Simulation summary

1. CrCo, (110) film, about 9 Å thick ({100} on the underlying cubic axes), with W for the outermost Cr: LDA density of states within about 0.2 eV of the Fermi energy 1.182 states/eV per atom
2. Ge3C (R3m), (11-20) surface, 7.1 Å film: LDA density of states within about 0.2 eV of the Fermi energy 0.257 states/eV per atom
3. WMo3SeTe7 (Pm), sheet, 2 layers: PBE+D3(BJ) density of states within about 0.2 eV of the Fermi energy 0.300 states/eV per atom
4. ReRh, (110)-oriented film, approximately 10 Å thick, {100} in cubic notation: PBE density of states within about 0.2 eV of the Fermi energy 1.240 states/eV per atom